Computed values

When amorphous Ta2O5-doped Y2O3 (12 mol% Ta2O5) is calculated with r²SCAN (remark: a learned potential made the glass), the DC dielectric constant is 19.0. When a-Zr0.57Al0.27Y0.16O1.53N0.17 is calculated with r²SCAN (remark: a learned potential made the glass), the DC dielectric constant is 20.5. When a-ZrO2-HfO2-La2O3-MgO (29.9 mol% HfO2, 14.9 mol% La2O3 and 13.8 mol% MgO, balance ZrO2) is calculated with r²SCAN (remark: a learned potential made the glass), the DC dielectric constant is 22.6. When a-Te55Ge30Se15 is calculated with r²SCAN (remark: a learned potential made the glass), the DC dielectric constant is 19.4. When a-In0.37Sn0.34Zn0.29O1.525 is calculated with r²SCAN (remark: a learned potential made the glass), the DC dielectric constant is 15.3. We ran r²SCAN on amorphous ZnO/WO3-doped In2O3 (15.8 mol% ZnO and 8.8 mol% WO3) (remark: a learned potential made the glass) and found that its DC dielectric constant is 17.0. We ran r²SCAN on amorphous Ge43Se40S17 (remark: a learned potential made the glass) and found that its DC dielectric constant is 13.8. When amorphous In62Sn24Zn14 oxide is calculated with r²SCAN (remark: a learned potential made the glass), the DC dielectric constant is 15.8.